{"formula": "Hf5Ru4Ni", "sg": "P4/mmm", "case": "(110) face, 9.0 Å film", "xc": "HSE06", "work function Φ [eV]": 4.33}
{"formula": "Ba3Ge4", "sg": "Immm", "case": "(010) face, 10.0 Å film", "xc": "PBEsol", "work function Φ [eV]": 3.07}
{"formula": "TaFePt2", "sg": "I4/mmm", "case": "(100) surface, 3.8 Å film", "xc": "v2-sregTM", "work function Φ [eV]": 4.86}
{"formula": "IrCo3Ni2", "sg": "P3m1", "case": "(11-20) surface, 3.8 Å film", "xc": "LDA", "work function Φ [eV]": 4.66}
{"formula": "SrMg2Au", "sg": "Cmcm", "case": "(110) face, 4.1 Å film", "xc": "PBEsol", "work function Φ [eV]": 3.14}
{"formula": "V8N", "sg": "P4_2/mnm", "case": "(100) face, 17.2 Å film", "xc": "r²SCAN+rVV10", "work function Φ [eV]": 4.86}
{"formula": "HfTi2C3", "sg": "I4/mmm", "case": "(100) face, 9.4 Å film", "xc": "r2SCAN", "work function Φ [eV]": 3.61}
{"formula": "Hf2Ti2Se7Te", "case": "neutral vacant Se site (site 7 of 7) in a sheet, 36-atom cell", "xc": "vdW-DF3-opt2", "remark": "doubtful", "work function Φ [eV]": 5.21}